Computed values

[HSE06 on r2SCAN geometries] a-In–Ga–Zn–O with cation ratio In:Ga:Zn = 3:1:2, O atom (bonded to 2 In, 1 Ga and 1 Zn; 3.34 Å from the defect) at an O vacancy (charge 0; the missing O was bonded to 4 In; nearest metals In at 2.0 Å, In at 2.1 Å, In at 2.2 Å, In at 2.6 Å and Ga at 3.5 Å) (remark: such values missed their lab check; a learned potential made the glass; includes a lasting rearrangement of the glass): ¹⁷O QCC (C_Q) = -2.68 MHz
[PBEsol on HSE06 geometries] wurtzite gallium nitride (P6_3mc), zinc–aluminum defect pair (Zn(Ga)–Al(Ga)), charge 0, spin 1/2, about C1 symmetry, nucleus: Zn with 4 N at 1.98 to 2.24 Å, part of the defect, 2.24 Å from the atom with the most spin (remark: the isotropic part lacks core polarization): ⁶⁷Zn Fermi contact parameter a = -13.6 MHz, axial component (A∥ − A_iso)/2 of the ⁶⁷Zn hyperfine tensor = 4.82 MHz
[ωB97M-V/SMD//B3LYP-D4] first transition state in the aqueous cleavage of the Si-P bond of SiH2(OH)-PH2 (a cluster model of phosphorus-doped silicon) by acid hydrolysis with H3O⁺, 3 further explicit waters, etchant at 1 mol/L, direct path with no adduct; at this point: H transfer: Wiberg bond index (WBI) for the Si-P bond to the departing group = 0.85, IAO charge on the central Si atom = 1.07 e, IAO atomic charge on the departing P atom = 0.14 e
[PBEsol] amorphous HfO2 with 6.7 OH per nm², band of the antisymmetric Hf-O stretch of O bonded to two Hf (one mode per cell) at the reacting site after the step O-HfCl3* + H2O → O-HfCl2(OH)* + HCl (earlier: HfCl4 binds at O-H and loses Cl as HCl), 1.2 nm² cell (remark: not checked against measurements; one small patch, and a learned potential made the glass; the product may have lower forms): infrared intensity per cell for polarization perpendicular to the surface = 20 km/mol
[rev-vdW-DF2] reaction Hf(CH3O)(MeCp)2N* + H* → Hf(MeCp)2N* + CH3OH* on Hf/N-terminated HfN(100) (remark: this method missed its lab check; a much lower path may exist): Ea relative to separately adsorbed reactants = 2.65 eV
[r2SCAN on HSE06 geometries] alpha-Al2O3 (R-3c), N on O's site next to Si on Al's site, charge +1, spin 1/2, about C1 symmetry, nucleus: O with 4 Al at 1.85 to 2.03 Å, 2.72 Å from the atom with the most spin: ¹⁷O NQCC = 2.24 MHz, N↑ − N↓ in the atom's Voronoi cell = 0.041 electrons
[harmonic transition-state theory on r2SCAN+rVV10//rev-vdW-DF2] surface step Si3H8* → SiH3SiH2* + SiH3* on Si-terminated C54-TiSi2(111) with a preadsorbed F coverage of 15.4 nm⁻², in-plane cell area 1.36 nm² (remark: the same calculation in rev-vdW-DF2 missed its lab check on clean surfaces' barriers; the surface itself rearranges; the layer rearranges into a lower form than its reference; an adsorbed state may be short-lived; it may split as it lands; the layer has a lower arrangement that the search missed; counts from the reactant's rearranged layer; the top may be too high, as its layer is in a higher form than the reactant's; may include a further rebuilding of the surface; only an estimate, as no saddle converged): log10(kf/s⁻¹) at 200 °C = -18.6, log10(kf/s⁻¹) at 300 °C = -13.6, log10(kf/s⁻¹) at 400 °C = -10.1
[HSE06 ΔSCF on r2SCAN geometries] amorphous In-Ga-Zn oxide (In:Ga:Zn = 1:3:2), O atom (of those within 4 Å) whose 1s level changes most at an O vacancy (charge 0) (remark: not checked against measurements; a learned potential made the glass; some sites include a lasting rearrangement of the glass): mean O 1s binding energy of 32 sites minus that of all O atoms in the defect-free film = 0.08 eV, O 1s core-level binding energy shift relative to the O average in the defect-free film (minimum over 32 sites) = -0.86 eV, O 1s chemical shift with respect to the average O 1s binding energy in the defect-free film, highest of 32 sites = 0.94 eV, O 1s ΔBE spread (1σ over 32 sites) = 0.44 eV, average O 1s binding energy of the 10 sites bonded to 2 Ga and 1 Zn minus the average for O in the defect-free film = 0.00 eV, average O 1s binding energy of the 5 sites bonded to 1 Ga and 3 Zn minus the average for O in the defect-free film = -0.24 eV
[transition-state theory on r2SCAN+rVV10] single Ni atom adsorbed on the Cu(100) surface at a biaxial tensile strain of 1.5% (remark: not checked against measurements; the prefactor is assumed, and may be tenfold off): exchange rate per path with a surface atom at 25 °C = 32 s⁻¹, exchange rate per path with a surface atom at 100 °C = 5300 s⁻¹, exchange rate per path with a surface atom at 250 °C = 1.8e+06 s⁻¹, exchange rate per path with a surface atom at 400 °C = 4.5e+07 s⁻¹
[HSE06] Ge on Ga's site with added H near the interface of Al2O3 on cation-terminated In0.5Ga0.5As(001), 3.6 Å into the In0.5Ga0.5As from interface 1, the upper cation-terminated (001) face of In0.5Ga0.5As against Al2O3 (remark: one site in one model; the passivant doesn't stay bonded at the defect; includes a wider rearrangement of the stack; not checked against measurements): Eb,H (positive if bound) w.r.t. interstitial H 7.3 Å into In0.5Ga0.5As at EF = EV(In0.5Ga0.5As) = 0.28 eV, binding energy (bound if positive) versus interstitial H at a depth of 7.3 Å in In0.5Ga0.5As, Fermi energy at mid-gap of In0.5Ga0.5As = 0.28 eV, ΔEb (positive if bound) with respect to H_i 7.3 Å deep in the In0.5Ga0.5As, EF = E_CBM(In0.5Ga0.5As) = 0.28 eV
[r2SCAN] cubic ruthenium (Ru) (Fm-3m), strained along the (110) plane normal, no lateral cell relaxation (remark: run without spin, though a magnetic state lies lower at the highest stress): smallest Christoffel matrix eigenvalue ρv² over all directions at 3% tensile strain = 110.7 GPa
[optB88-vdW//rev-vdW-DF2] decomposition of surface-bound HCOOH to surface-bound COOH and H on Rh(211) with 2.8 coadsorbed CH2CHCH2 per nm², in-plane cell area 1.07 nm² (remark: the same calculation in rev-vdW-DF2 missed its lab check on clean surfaces' barriers; the layer rearranges into a higher form than its reference, and a lower one may exist; any barrier to entering the layer is left out): energy of the activated complex relative to the reactant in the gas phase = -0.30 eV